Calculated properties

Formula; Space group; Functional; ⟨mh*⟩ [m0]
LiCu3HfTe4; P-43m; r²SCAN+rVV10, averaged at 300 K; 0.67
rock-salt CaSe; Fm-3m, #225; r²SCAN, averaged at 300 K; 0.77